DFT results

1. substitutional N on an O site with added H near the amorphous HfO<sub>2</sub>/amorphous InGa<sub>3</sub>Zn<sub>2</sub>O<sub>8</sub> interface, 0.6 angstroms inside the InGa<sub>3</sub>Zn<sub>2</sub>O<sub>8</sub> (amorphous) from interface 1: r2SCAN (remark: one site in one model; includes a wider rearrangement of the stack; not checked against measurements) binding energy (positive if bound) relative to a free H atom (Fermi level at the CBM of amorphous InGa3Zn2O8) 4.13 eV
2. amorphous Ga-Zn oxide (Ga:Zn = 2:1), Zn atom (bonded to 4 O at 1.89 to 2.02 Å), defect-free, quenched sample 3: HSE06 on r²SCAN geometries (remark: such values missed their lab check; a learned potential made the glass) quadrupole coupling C_Q of ⁶⁷Zn 18.3 MHz
3. β-Si<sub>3</sub>N<sub>4</sub>(0001) with 6.0 NH<sub>2</sub>/nm² and 6.0 NH/nm², band of the bend of NH bonded to two Si (the higher in wavenumber of 2 such; one mode per cell) at the reacting site after the step Ru(dmbd)(CO)3 → Ru(dmbd)(CO)2* + CO (dmbd = 2,3-dimethylbutadiene), cell area 1.5 nm²: r²SCAN+rVV10 (remark: such values missed their lab check in r2SCAN+rVV10; the product may have lower forms) harmonic wavenumber 1197 cm-1, harmonic wavenumber with D in place of H 1013 cm-1
4. gaseous triplet Ru(cymene)(SiH3)2, cymene: p-cymene: ωB97X-D3(BJ) (remark: a species has a lower, rearranged form; a species is a high-lying triplet, not what would really form) dipole moment 6.73 D
5. Si2CN4 (Aea2), Er on C's site: HSE06 (remark: the carriers may be the host's own; not checked against measurements) zero phonon line (electron capture at charge 0) 3.24 eV, relaxation energy (electron capture at charge 0) 1.43 eV, emission peak if radiative (electron capture at charge 0) 1.81 eV, emission width at 300 K (electron capture at charge 0) 0.76 eV
6. non-crystalline In–Ga–Zn oxide with [In]:[Ga]:[Zn] = 4:1:1, In atom (bonded to 6 O at 2.08 to 2.45 Å), quenched structure 7, no defects: r2SCAN (remark: such values missed their lab check, which had only other elements; a learned potential made the glass) quadrupole coupling C_Q of ¹¹⁵In -212 MHz, field-gradient asymmetry η 0.28
7. alpha-aluminium oxide (R-3c, No. 167), Ru interstitial (Ru<sub>i</sub>), charge +1, spin 1/2, about Ci symmetry, nucleus: Al with 6 O at 1.84 to 1.97 Å, 3.67 Å from the atom with the most spin, mean of 2 alike: HSE06 (remark: the sign means little, as η is near 1) quadrupole coupling eQVzz/h of ²⁷Al -2.44 MHz, field-gradient asymmetry η 0.90
8. hydroxylated (-111) facet of m-HfO<sub>2</sub> bearing 2.3 terminal and 2.3 bridging OH groups plus 2.3 adsorbed H<sub>2</sub>O per nm², Zr atom (in C9H17N2Zr; bonded to 2 N and 5 C, and to 2 O of the surface) of the adsorbed product of the step O-H* + ZrCp(NMe2)3 → O-Zr(C5H5)(NMe2)2* + HNMe2, θ = 0.76 nm⁻²: r²SCAN on r²SCAN+rVV10 geometries (remark: the product may have lower forms) Bader charge of Zr (ground state) 2.39 e, Bader charge of Zr (with the core hole, counting its charge) 2.28 e, adsorbate's gain of Bader electrons with the core hole (which overstates the charge transfer) 0.22
9. amorphous InGaZnO<sub>4</sub> with 6.9 OH/nm², band of the bend of OH bonded to two Zn (mixed with the bend of OH bonded to Ga and In; the lower in wavenumber of 2 such; one mode per cell) at the reacting site after the step O-SiH3* + H2O → O-SiH2(OH)* + H2 (earlier: SiH3(NiPr2) binds at O-H and loses NiPr2 as HNiPr2), cell area 1.2 nm²: rev-vdW-DF2 (remark: such values missed their lab check in r2SCAN+rVV10; one small patch, and a learned potential made the glass; the product may have lower forms) harmonic wavenumber 679 cm-1
10. O-site Cl dopant in amorphous InGaZnO (In/Ga/Zn = 10/1/1), on O site, pre-defect bond distances 1.86 Å to Ga and 2.18/2.24/2.28 Å to In: HSE06 (remark: a learned potential made the glass; not checked against measurements; one site in one model; includes a lasting rearrangement of the glass) Fermi level, counted upwards from the conduction band minimum, at which the ion takes two electrons and parts into a neutral O vacancy and a distant ion (charge +1) 0.67 eV
11. diffusion of the pair of substitutional Mo and a vacancy on Al sites along the coincidence interface of Al3Sc(111) with O-terminated α-quartz SiO2(0001), matched at 3:4 surface cells, rotated by 30°, SiO2 strained by 1.7% and 1.7%: RPBE (remark: the same calculation in r2SCAN missed its lab check; an idealized interface; a lower structure may exist) migration barrier (along [10-1]) 3.19 eV, migration barrier (along [-12-1]) 3.19 eV, migration barrier in the easiest direction minus the bulk's 1.28 eV, migration barrier in the easiest direction minus the bulk's, plus the segregation energy -0.78 eV
12. the reaction Ru(Me-amd)2(CO)2* → Ru(CH3NC(CH3)NCH2)(Me-amd)(CO)2* + H* on Al-terminated RuAl(100) precovered with 22.3 Ru per nm², 1.61 nm² cell, Me-amd: N,N'-dimethylacetamidinate: rev-vdW-DF2 (remark: the search may have missed a lower arrangement of the layer) C-H distance in the transition state (breaking bond) 1.43 Å, magnitude of the transition state's imaginary frequency (rigid slab) 857 cm-1, net Bader charge on the adsorbate in the transition state -1.08 e, zero-point correction to the forward barrier -0.15 eV
13. Ge on Si's site near the interface of SiO2 on Si0.75Ge0.25(110) strained to Si, 5.0 Å into the amorphous SiO2 from interface 1, at a site bonded to 4 O: r2SCAN (remark: one site in one model; shallow levels aren't counted) stable charge across the gap of Si0.75Ge0.25 0.00 e
14. hexagonal La2O3 (P-3m1), Al on La's site next to a vacancy of O, charge +1, spin 1/2, on the O site with 6 La at a mean 2.73 Å, about Cs symmetry, nucleus: La with 7 O at 2.32 to 2.73 Å, 7.43 Å from the atom with the most spin, mean of 2 alike: HSE06 (remark: the isotropic part lacks core polarization) principal ¹³⁹La hyperfine value (smallest in size) 10.6 MHz, principal ¹³⁹La hyperfine value (middle in size) 10.9 MHz, principal ¹³⁹La hyperfine value (largest in size) 11.3 MHz
15. aqueous complexation reaction [Fe(NH<sub>2</sub>OH)(H<sub>2</sub>O)<sub>5</sub>]2+ + NH<sub>2</sub>OH = [Fe(NH<sub>2</sub>OH)<sub>2</sub>(H<sub>2</sub>O)<sub>4</sub>]2+ + H<sub>2</sub>O, ligand, in any protonation state: hydroxylamine: PBE0-D3(BJ)/SMD//B3LYP-D4 with 12 explicit outer waters (remark: the same calculation in ωB97M-V/SMD missed its lab check; the method's mean absolute error on like measurements is 3.3 log units) log10 of the binding constant at 25 °C 2.2
16. vertically stacked bilayer of ZrSSe over SnS<sub>2</sub> (ZrSSe ordered S-Zr-Se from below) in AbC AbC stacking, stacking listed bottom to top, anions in uppercase, layers strained to a common in-plane lattice constant: optB86b-vdW (remark: not checked against measurements; sensitive to the choice of valence shells) interlayer spacing between the facing atomic planes 2.919 Å
17. bare (10-10)-oriented GaN surface, ordered monolayer of the carboxylic acid C19H38O2 (R-COOH → RCOO* + H*, R = octadecyl, H* on a surface anion), grafting density 3.04 molecules/nm², 1 per simulation cell: rev-vdW-DF2 (remark: this kind of calculation missed its lab check; such tilts were far too large) tilt of the tails from the surface normal 57 degrees
18. In-Ga-O in the amorphous phase (In:Ga at. ratio 1:5), Ga atom (neighbours O at 1.83, 1.85, 1.89 and 1.97 Å; nearest metal Ga at 2.99 Å; 4.15 Å from the defect) at an O vacancy holding one H (charge 0; as H on metal; the missing O was bonded to 1 In and 2 Ga; nearest metals Ga at 1.9 Å, In at 2.2 Å, Ga at 2.3 Å, Ga at 3.1 Å and Ga at 3.5 Å): LAK on r²SCAN geometries (remark: a learned potential made the glass; this form is never the stable one in HSE06) net s spin on the atom (in its PAW sphere) 0.023 electrons, net p spin on the atom (in its PAW sphere) 0.028 electrons, net d spin on the atom (in its PAW sphere) 0.009 electrons
19. non-crystalline In–Ga–Zn oxide with [In]:[Ga]:[Zn] = 2:3:1, Ga atom (bonded to 4 O; 3.40 Å from the defect) (the higher in coupling of 2 such) at an O vacancy holding one H (charge -1; as H on metal; the missing O was bonded to 2 In, 1 Ga and 1 Zn; nearest metals In at 2.1 Å, Zn at 2.1 Å, Ga at 2.3 Å, In at 2.9 Å and Ga at 3.4 Å): LAK on r²SCAN geometries (remark: such values missed their lab check; a learned potential made the glass; it may ionize in a larger cell; metals trap two of the electrons, and in HSE06 such forms are almost never as stable as charge +1) quadrupole coupling C_Q of ⁷¹Ga 11.4 MHz
20. non-crystalline In–Ga–Zn oxide with [In]:[Ga]:[Zn] = 2:1:3, O atom (bonded to 1 In, 1 Ga and 2 Zn; 2.99 Å from the defect) at an O vacancy (charge 0; the missing O was bonded to 1 In and 3 Zn; nearest metals In at 1.4 Å, Zn at 1.9 Å, Zn at 2.0 Å, Zn at 2.2 Å and Zn at 3.2 Å): LAK on r²SCAN geometries (remark: such values missed their lab check; a learned potential made the glass) quadrupole coupling C_Q of ¹⁷O -1.84 MHz
21. one Cs atom on free-standing monolayer 1H-WSe2 with a vacancy of one W and all its six Se neighbours, at the transition state for passing through: r²SCAN+rVV10 deformation energy of the sheet 0.11 eV
22. Si<sub>2</sub>H<sub>6</sub>* dissociation to SiH<sub>3</sub>SiH<sub>2</sub>* + H* on Cl/Mo(321) with 7.2 Cl atoms/nm², surface cell area 1.11 nm²: harmonic transition-state theory on rev-vdW-DF2 (remark: this method missed its lab check on clean surfaces' barriers; the layer rearranges into a higher form than its reference, and a lower one may exist) log10 of the reaction probability per collision from the gas (300 °C, if the layer doesn't block it) 0.0
23. single Ir adatom at a square-microfacet (A-type) step on the Ni(111) surface: RPBE (remark: the same calculation in r2SCAN+rVV10 missed its lab check on barriers) hopping barrier on the upper terrace 0.041 eV, hopping barrier along the step's foot 0.626 eV, barrier for descending the step by a hop, from its upper edge 0.859 eV, Ehrlich-Schwoebel barrier by a hop (descent saddle less terrace saddle) 0.651 eV, barrier for descending the step by exchange, from its upper edge 0.050 eV, Ehrlich-Schwoebel barrier by exchange (descent saddle less terrace saddle) -0.158 eV
24. monoclinic Hf<sub>0.75</sub>Zr<sub>0.25</sub>O<sub>2</sub>, space group P21/c, doped with gadolinium (12.5% of cation sites) and containing 3.12% compensating oxygen vacancies, zero external stress, random alloy modelled by one Hf<sub>21</sub>Zr<sub>7</sub>Gd<sub>4</sub>O<sub>62</sub> SQS: r²SCAN+rVV10 mean Born effective charge of Gd 3.97 e, mean Born effective charge of Hf 5.11 e, mean Born effective charge of Zr 5.14 e, mean Born effective charge of O -2.57 e